Computed values

According to DFT-PBEsol, the (20-1) facet of monoclinic Sr3AgSn3 intermetallic in C2/m has a surface energy of 0.49 J/m2.
According to DFT-r2SCAN, the (111) facet of half-Heusler ScNiSb in F-43m (spin-unpolarized) (remark: may be polar) has a surface energy of 1.75 J/m2.
According to r²SCAN+rVV10, the (201) facet of monoclinic TlGe3SbTe5 in Cm has a surface energy of 0.35 J/m2.
According to DFT-r2SCAN, triclinic Ni13Pt2 intermetallic in P-1 has an elongation of the equilibrium shape of 1.094, a flatness of the equilibrium shape of 1.03, a share of the equilibrium shape on its main form of face of 16 %, a mean surface energy of the equilibrium shape of 2.03 J/m², a formation energy of a 5 nm particle of 0.232 eV per atom and a sphericity of the equilibrium shape of 0.94.
At the DFT-r2SCAN level, cubic Mo24ZnSi7 (molybdenum zinc silicide) in Im-3 shows a volume of 14.6 Å³/atom.
According to r²SCAN+U, orthorhombic Tl2MoF5 (thallium molybdenum fluoride) in Pnma has an energy of formation of -2.40 eV/atom.
At the r²SCAN+rVV10 level, the (10-1) facet of monoclinic AgGa15Ge4Sb8Te4 in Cm shows a surface energy of 0.69 J/m2.
Experiment gives Ga2Se3 (Cc) a band gap of 1.98 eV (β, 300 K, electrical). According to G₀W₀@r²SCAN, monoclinic Ga2Se3 (start: r²SCAN) has a least direct gap by G0W0 from r2SCAN of 2.49 eV and an excess of the least direct gap over the band gap by G0W0 from r2SCAN of 0.00 eV.
At the r²SCAN+U (on a learned potential's structures, which DFT didn't relax again where its forces were small, with any size correction from that potential's own relaxations) level, rhombohedral CdNiFe4O8 (cadmium nickel iron oxide) in R3m (ion: Cu, by: interstitial, directions: 1) (remark: here with no correction for the supercell's size) shows a migration barrier for interstitial Cu along the easiest path of 0.678 eV.
According to DFT-r2SCAN, the (21-31) facet of hexagonal Zr5Bi intermetallic in P-62m has a surface energy of 1.36 J/m2.
According to DFT-r2SCAN, a neutral oxygen vacancy defect in tetragonal Sr2NiNbO6 (strontium nickel niobium oxide) in I4/m (O-rich chemical potentials) has a defect formation energy of 1.89 eV.
According to GW (G₀W₀@r²SCAN), yavapaiite-type BaGe(PO4)2 in C2/m (start: r²SCAN) has a theoretical band gap of 7.99 eV.
According to DFT-r2SCAN, the (101) facet of ε-Ti2N in P42/mnm has a work function of 3.03 eV.
At the the study of doping limits (r²SCAN, against HSE06's band edges) level, tetragonal Zn2TiO4 shows a n-type doping limit below the conduction-band bottom of 0.48 eV, a p-type doping limit above the valence-band top of 1.96 eV and a lower doping limit of 0.48 eV.
At the DFT-r2SCAN level, trigonal Ta10Al6B (tantalum aluminum boride) in P-31m shows a density of 11.89 g/cm³, an energy above competing phases of 31 meV/atom, a cohesive energy of 6.66 eV/atom and a states at Fermi level of 0.59 per eV per atom.
According to r²SCAN+rVV10, cubic PtSnS (platinum tin sulfide) in P213 has a shear modulus of 68 GPa and a Young's modulus of 174 GPa.